Computed values

Task: estimate the PBEsol result for a Ca-for-Cu substitution (Ca_Cu) in chalcopyrite CuGaS2 (1 in 10).
Answer: energy of substitution -0.87 eV